DFT results

PET-OMat-S (machine-learned potential) run on tetragonal Nb4NiP in P4/mcc, no. 124 finished: volume per atom = 15.9 Å³ per atom
HSE06 run on orthorhombic MgNi5P2 in Immm, no. 71 finished: density of electronic states g(E) within roughly 0.4 eV on either side of the Fermi level = 0.366 states/eV per atom
PBEsol run on La4SeS3O4 in Cm finished: mean nearest-neighbour (NN) separation for sulfur = 2.159 Å, mean nearest-neighbour (NN) separation for selenium = 2.248 Å
optB88-vdW run on orthorhombic Mg2Pb4S5Se in Pmm2, no. 25, tellurium substituting for sulfur (Te_S) (site 3 of 5), site fraction 1/20 finished: theoretical maximum gap around the Fermi energy = 0.630 eV, theoretical energy gap between occupied and unoccupied states = 0.630 eV
PBEsol run on Sr5CaHfO8 in Immm finished: volume per atom = 16.6 Å³ per atom
r2SCAN run on monoclinic ZrTi3V2Si6 in Pm, no. 6, neutral nitrogen interstitial (N_i), calculated in a cell of 24 atoms finished: density of electronic states g(E) within roughly 0.4 eV on either side of the Fermi level = 0.584 states/eV per atom
DD-r2SCANH run on cubic ordered ZnS0.25Se0.75 in P-43m, no. 215 finished: theoretical maximum gap around the Fermi energy = 2.939 eV, theoretical energy gap between occupied and unoccupied states = 2.939 eV
rev-vdW-DF2 run on tetragonal AuZn4Ga in P4/mmm, no. 123, silicon substituting for gallium (Si_Ga), site fraction 1/4 finished: density of electronic states g(E) within roughly 0.4 eV on either side of the Fermi level = 0.256 states/eV per atom
PBEsol run on tetragonal La5YAg4 in P4/mmm, no. 123 finished: elastic constant C33 = 55.53 GPa, elastic constant C44 = 24.47 GPa, ν_H = 0.358, longitudinal wave speed c_L in a polycrystal = 3.109 km s⁻¹, transverse wave speed c_T in a polycrystalline solid = 1.463 km s⁻¹, Debye temperature from elastic constants = 161.8 K
HSE06 run on monoclinic SrLaAgSe3 in P21/m, no. 11, (001) face, film 9.7 angstroms in thickness finished: ionization potential (IP) = 5.34 eV
PBEsol run on triclinic GaAl2N2P in P1, no. 1, scandium substituting for aluminum (Sc_Al) (site 3 of 4), site fraction 1/8 finished: ΔE_sub = -1.40 eV
PBEsol run on cubic ZrCuGa in F-43m, no. 216, hafnium substituting for zirconium (Hf_Zr), site fraction 1/8 finished: density of electronic states g(E) within roughly 0.4 eV on either side of the Fermi level = 0.223 states/eV per atom